First-principles data

With r2SCAN+rVV10 shifted to the HSE06 gap, we obtain for C22H42Cl4N4Pd in C2/m a long-wavelength limit of the optical refractive index n∞ of 1.66, a high-frequency dielectric constant ε∞ of 2.76, a refractive index at 589 nm of 1.69, a long-wavelength Δn of 0.079, a double refraction for 589 nm light of 0.084 and a Vd of 35.
Calculations on C17H12N2O in P-1 with r2SCAN+rVV10 shifted to the HSE06 gap yield a long-wavelength limit of the optical refractive index n∞ of 1.92, a high-frequency dielectric constant ε∞ of 3.68, a refractive index at 589 nm of 2.07, a long-wavelength Δn of 0.582, a double refraction for 589 nm light of 0.839 and a photon energy at which the direct absorption coefficient reaches 1 μm⁻¹ of 2.93 eV.